{"compound": "SnTe", "system": "two-dimensional structure", "method": "DFT (PBEsol)", "remark": "doubtful", "harmonic mean of the directional hole effective masses [m_e]": 0.041}